Calculated properties

Crystal & Space group & Case & Method & Remark & Result & measured \\
\hline
PdCu$_4$Sb (palladium copper antimonide) & F$\bar{4}$3m & - & HISS & - & density of states within about 0.4 eV of the Fermi level 0.313 states/eV per atom & - \\
Ca-Cu-Sn compound CaCuSn & P$\bar{6}$2m & (10$\bar{1}$0) face, film 6.4 angstroms in thickness & HSE & - & work function 2.89 eV & - \\
Mn-Fe-Ni compound Mn$_2$FeNi & I$\bar{4}$m2 & - & PBEsol+DMFT & - & largest lasting moment of a d shell in the paramagnet 1.595 μB; largest instantaneous moment of a d shell 2.541 μB; mass enhancement of the quasiparticles 2.767 & - \\
Fe2PtNi4 & Cm & (010) surface, 3.9 Å film & HSE & - & net moment 1.48 μB per atom & - \\
LaBiO$_3$ (lanthanum bismuth oxide) & R$\bar{3}$ & (10$\bar{1}$1) face, film 10.2 angstroms in thickness & vdW-DF-cx & - & surface energy 1.07 J/m² & - \\
Pt-Co-Ni-Ga compound Pt$_4$CoNi$_3$Ga$_4$ & P$\bar{1}$ & - & PET-OMat-S (machine-learned potential) & - & shear modulus (Hill average) 58.43 GPa; Young's modulus (Hill average) 157.8 GPa; highest zone-centre vibration of the computed cell 226.9 cm⁻¹; energy of mixing from PtNiGa and PtCoGa in the C2/m structure 6.823 meV/atom; Poisson's ratio (Hill average) 0.351; longitudinal speed of sound in a polycrystal 4.401 km/s & - \\
AuSb & Pnma & (001) surface, 11.2 Å film & r²SCAN & doubtful & work function 4.94 eV & - \\
Hf-Pd-Ag compound Hf$_2$Pd$_3$Ag & P4mm & - & r²SCAN & - & lattice constant a 3.445 Å; lattice constant c 8.695 Å & - \\
WPt8 & I4/mmm & - & DFT-LDA & - & density of states within about 0.4 eV of the Fermi level 0.850 states/eV per atom & - \\
rutile SnO$_2$ & P4$_2$/mnm & (101) face, film 10.7 angstroms in thickness & HSE & - & ionization potential 8.29 eV & SnO2 (P42/mnm): ionisation energy = 8.6 eV \\
Sc-Ir-Ni compound Sc$_2$IrNi$_3$ & R$\bar{3}$m & La$_\text{Sc}$ center, 1/8 substitution & GGA-PBEsol & - & substitution energy 0.84 eV & - \\
W$_2$VSnS$_8$ (tungsten vanadium tin sulfide) & Imm2 & - & r²SCAN & - & density of states within about 0.4 eV of the Fermi level 0.206 states/eV per atom; spin polarisation near the Fermi level 34.42 %; largest spin moment on one atom 1.240 μB & - \\
AlB3N3P & Imm2 & - & rev-vdW-DF2 & - & density of states within about 0.4 eV of the Fermi level 0.186 states/eV per atom & - \\
Hg6SSe4Te & Cm, #8 & - & r²SCAN & - & density 7.738 g/cm³; mean distance to the nearest neighbour 2.649 Å; lattice constant a 7.608 Å; lattice constant b 13.16 Å; lattice constant c 7.196 Å; β of the conventional cell 90.00 ° & - \\
Fe$_2$AlSi (iron aluminum silicide) & P4/mmm & Mn$_\text{Fe}$ center, 1/16 substitution & SOGGA & - & density of states within about 0.4 eV of the Fermi level 0.770 states/eV per atom; spin polarisation near the Fermi level -6.83 %; net spin moment of the cell 3.281 μB; largest spin moment on one atom 2.074 μB & - \\
Zr$_2$PdNiCu$_2$Ga$_2$ & P$\bar{4}$m2 & neutral v$_\text{Ni}$ center, 32-atom supercell, elemental reference states & GGA-PBEsol & - & defect formation energy 1.14 eV & - \\
Y-Ir-Ni-Al compound Y$_2$Ir$_3$NiAl$_4$ & P$\bar{4}$m2 & neutral Ni$_\text{i}$ center, 30-atom supercell, elemental reference states & PET-OMat-S (machine-learned potential) & - & defect formation energy 0.76 eV & - \\
Ni-Cu compound Ni$_3$Cu$_4$ & R3m & - & GGA-PBEsol & - & density of states within about 0.4 eV of the Fermi level 0.934 states/eV per atom; spin polarisation near the Fermi level -21.95 %; largest spin moment on one atom 0.456 μB & - \\
Sc$_4$Ge$_2$O & I4/mmm & Sn$_\text{Ge}$ center, 1/10 substitution & r²SCAN+SOC & doubtful: it includes the strain energy of another functional's geometry & substitution energy 0.41 eV & - \\
Al$_6$PAs$_2$Sb$_3$ & Cm & - & MACE-MPA-0 (machine-learned potential) & - & bulk modulus 64 GPa & - \\
Cu-Zn-Ga compound CuZn$_3$Ga & Cmcm & (110) face, film 8.1 angstroms in thickness & r²SCAN+rVV10 & - & density of states within about 0.2 eV of the Fermi level 0.289 states/eV per atom & - \\
TiSn$_2$PtSe$_8$ (titanium tin platinum selenide) & P3m1 & In$_\text{Sn}$ center (site 1 of 2), 1/6 substitution & GGA-PBEsol & doubtful & net spin moment of the cell 0.000 μB; largest spin moment on one atom 0.000 μB & - \\
YC$_3$O$_6$H$_3$ & R3m & Br$_\text{O}$ center (2-fold site), 1/12 substitution & GGA-PBEsol & - & calculated widest gap near the Fermi level 2.725 eV; calculated gap between filled and empty levels 0.559 eV & - \\
AuAlSe$_2$ (gold aluminum selenide) & I$\bar{4}$2d & - & r²SCAN & - & mean electron mass 0.09 electron masses & - \\
HfPdTe$_4$ (hafnium palladium telluride) & P$\bar{3}$m1 & I$_\text{Te}$ center (next to 3 Pd), 1/16 substitution & r²SCAN+rVV10 & - & lattice constant a 3.988 Å; lattice constant c 12.51 Å; mean distance from the doped site to its 3 nearest neighbours 2.840 Å; change in volume per atom 1.920 % & - \\
ordered CdSe$_{0.5}$Te$_{0.5}$ & P4/nmm & (100) face, film 6.3 angstroms in thickness & r²SCAN & - & surface energy 0.55 J/m² & - \\
Ta2W & - & (001) film, about 10 Å thick, with Ti for the outermost Ta & GGA-PBEsol & - & mean distance to the nearest neighbour 2.710 Å; height between the outermost atoms 7.713 Å; distance from a replaced site to the nearest atom of the rest of the film 2.678 Å & - \\
TiNbTa$_4$Ni$_2$Al$_{16}$ & Fmm2 & - & GGA-PBEsol & - & calculated band gap 0.00 eV & - \\
Y-Ir compound Y$_5$Ir$_3$ & P6$_3$/mcm & Ca$_\text{Y}$ center (14-fold site), 1/20 substitution & r²SCAN & - & density of states within about 0.4 eV of the Fermi level 0.633 states/eV per atom & - \\
Ca-Rh-Al compound CaRh$_2$Al$_2$ & P4/nmm & - & PET-MAD-S 1.6 (machine-learned potential) & - & energy of formation -0.82 eV per atom & - \\
GeTe & R$\bar{3}$m & two-dimensional (2D) nanosheet, thickness 1 layer & r²SCAN+rVV10 & - & electron affinity 3.82 eV & GeTe (R3m): electron affinity = 4.2 eV (2e+20 carriers per cm³, from Al-Al2O3-GeTe junction, tunnelling) \\
W$_5$MoN$_6$ (tungsten molybdenum nitride) & P3m1 & Nb$_\text{W}$ center (site 5 of 5), 1/20 substitution & SG4 & doubtful: it includes the strain energy of another functional's geometry & substitution energy -1.01 eV & - \\